{"compound": "(111) KInCl₂ surface", "space_group": "Cmcm", "method": "r2SCAN+rVV10", "surface energy [J/m²]": 0.18}
{"compound": "(001) Ti₃Ge₃Sb₂S surface", "space_group": "P2₁/m", "method": "r2SCAN", "surface energy [J/m²]": 0.63}
{"compound": "(111) CrB-type ScGa surface", "method": "PBE", "surface energy [J/m²]": 1.15}
{"compound": "(010) NbOCl₃ surface", "space_group": "C2/c", "method": "r2SCAN+rVV10", "remark": "perhaps lowered by a distortion", "surface energy [J/m²]": 0.17}